Computed values

α-Fe, under uniaxial strain of +2.25% in the [110] direction by DFT (LDA) → total density of states (TDOS) at E_F 1.016 states/eV per atom, mean magnitude of the group velocity on the Fermi surface 4.188 10⁵ m/s, spin polarisation of the electronic states near the Fermi level 33.81 %, largest single-site spin moment (m_max) 1.938 μ_B, σ (uniaxial, tension positive) 6.952 GPa [experiment: unstrained Fe (bcc, Im-3m): ordered moment 2.2 μB (for Fe, 0 K, neutron diffraction)]
SnMoSe4 in P-6m2, at 6 GPa by vdW-DF → total density of states (TDOS) at E_F 0.325 states/eV per atom